DFT results

Zr5Ga (P4/mmm)
functional: WC
density of states within about 0.2 eV of the Fermi level: 1.202 states/eV per atom

monoclinic Al₂B₂GaP₅ (Cm, no. 8)
functional: SevenNet-0 (machine-learned potential)
shear modulus (Hill average): 37.28 GPa
Young's modulus (Hill average): 98.76 GPa
highest zone-centre vibration of the computed cell: 591.8 cm⁻¹
energy of mixing from Al3B2P5 and Ga3B2P5 in the Imm2 structure: -2.319 meV/atom
Poisson's ratio (Hill average): 0.325
Vickers hardness (empirical estimate): 5.629 GPa

CuS (P63mc), +2.4% biaxial strain in the (0001) plane, other dimensions held
functional: HSE06 hybrid DFT
density of states within about 0.4 eV of the Fermi level: 0.685 states/eV per atom
energy relative to the unstrained cell: 10.82 meV/atom
mean in-plane stress, positive in tension: 3.789 GPa

orthorhombic Au₄BrCl₃ (Amm2, no. 38)
functional: DFT-LDA
calculated band gap: 0.76 eV

monoclinic Al₃CHf₆N₂ (C2/m, no. 12)
functional: PET-OMAD-S (machine-learned potential)
lowest optical phonon at the zone centre (negative if imaginary): 103.1 cm⁻¹

trigonal Ge₂SnTa₃ (P3m1, no. 156)
functional: DFT-LDA
volume: 20.2 Å³ per atom

tetragonal As₂Co₂Zr (I4/mmm, no. 139), fixed ZrCo₂P₂ cell
functional: BLYP
density of states within about 0.2 eV of the Fermi level: 0.471 states/eV per atom
spin polarisation near the Fermi level: -14.94 %
largest spin moment on one atom: 0.543 μB

orthorhombic BaO₃Sr₂ (Immm, no. 71)
functional: HSE06 hybrid DFT
remark: without LO-TO splitting
highest zone-center phonon: 352 cm⁻¹

hexagonal Ga₃Pt₂Sr (P6/mmm, no. 191)
functional: HSE06 hybrid DFT
remark: without LO-TO splitting
highest zone-center phonon: 237 cm⁻¹

hexagonal Hf₃Nb₂Sc (P6̄2m, no. 189)
functional: MACE-MPA-0 (machine-learned potential)
remark: doubtful: the cell is unstable against strain in DFT
elastic constant C11: 99.51 GPa
elastic constant C12: 147.8 GPa
elastic constant C13: 85.48 GPa
elastic constant C33: 180.9 GPa
elastic constant C44: 30.00 GPa

KZrPO5 (C2/c)
functional: DFT-LDA
calculated band gap: 3.76 eV

trigonal Mo₃TaTi₂ (P3m1, no. 156)
functional: HSE06 hybrid DFT
density of states within about 0.2 eV of the Fermi level: 0.722 states/eV per atom